harmonic transition-state theory on rev-vdW-DF2 predicts that the decomposition CH3C(C)CH3* → CH3C(C)CH2* + H* over Al-terminated γ-TiAl(110) (remark: this method missed its lab check on barriers) has a log10(k1/s⁻¹), forward step, T = 200 °C of 2.3, a log10(k1/s⁻¹), forward step, T = 300 °C of 4.2, a log10(k1/s⁻¹), forward step, T = 400 °C of 5.5 and a base-10 logarithm of the per-site reverse rate constant in s⁻¹ at 300 °C and unit coverages of 2.4.

r²SCAN+rVV10 gives the reaction Ge-S + HF → Ge-F + H-S of one molecule with one Ge-S bond in amorphous GeS2 (at one 2.35 Å bond picked for a low transition state, with the attacked Ge bonded to 2 S, and the leaving S to 2 Ge at an angle of 83° to the bond) (remark: this method missed its lab check on reaction energies; a learned potential made the glass; the attacked bond doesn't fully break) a ΔG of reaction at 25 °C, 1 bar per gas of -0.13 eV, a ΔG of reaction at 400 °C, 1 bar per gas of 0.38 eV and a ΔG of reaction at 900 °C, 1 bar per gas of 1.04 eV.

DFT-r2SCAN gives C in an interstitial position in platinum dialuminide (PtAl2) in Fm-3m, no. 225 (lowest-energy site, C coordinated by 1 Pt and 4 Al, host Pt pushed off lattice sites) a ħω_min of the three C normal modes (frozen host) of 68 meV, a C vibrational energy ħω (middle of three modes, frozen host lattice) of 68 meV and an energy of the highest of the three local vibrational modes of C in a frozen host lattice of 75 meV.

DFT-r2SCAN predicts that Nb at the symmetric Σ17 [001] tilt grain boundary with (530) boundary plane in bcc Mo (solute at the Mo site with the most free volume, 1 atom per 0.87 nm²) (remark: this method missed its lab check) has a solute binding energy relative to a substitutional site in bulk Mo, negative if bound of -0.21 eV.

DFT-HSE06 gives an Al-for-Hf substitution paired with a F-for-O substitution in ferroelectric orthorhombic hafnium dioxide (lowest-energy structure taken separately for each charge) (remark: its two charges lie on unlike sites or axes; not checked against measurements) a transition level (0/2-) above Ev of 5.58 eV, a pressure coefficient of the energy separation from the VBM up to the (0/-2) level of -3 meV/GPa and a d[EC − ε(0/-2)]/dP of 12 meV/GPa.

HSE06 + transition-state theory with a kT/h prefactor gives a Si dangling bond (backed by two Si and one Ge, a centre of the Pb family) near the interface of SiO2 layer on Si0.75Ge0.25(001) strained to match silicon in-plane (0.9 Å into the Si0.75Ge0.25 from interface 1, total charge 0, reaction: Si-Cl + H2O → Si-OH + HCl) (remark: one path at one site in one model; not checked against measurements) a log10 kf (kf in s⁻¹, ZPE-corrected) at 125 °C of 5.0, a log10 kf (kf in s⁻¹, ZPE-corrected) at 400 °C of 8.4, a log10 of the ZPE-corrected reverse rate constant in s⁻¹ at 125 °C of 9.5 and a log10 of the ZPE-corrected reverse rate constant in s⁻¹ at 400 °C of 11.1.

r²SCAN+rVV10 gives the band of the Ge-Cl stretch of Cl bonded to Ge (one mode per cell) at the reacting site before the step SiCl2(g) + Cl* → SiCl3* (at a surface Ge atom next to Ge) on Si(001)-(2×1):Cl surface (slab model with a cell area of 2.4 nm²) (remark: not checked against measurements; this method's intensities are noisy on Si and Ge, and weak ones by twofold or more) a per-cell infrared absorption intensity for light polarized normal to the surface of 8.8 km/mol.

PBEsol + defect scattering theory gives a Cl-for-La substitution in intermetallic Al2La in Fd-3m, no. 227 (remark: not checked against measurements) a dilute-limit defect resistivity per at.% of 48.3 μΩ cm per at.%.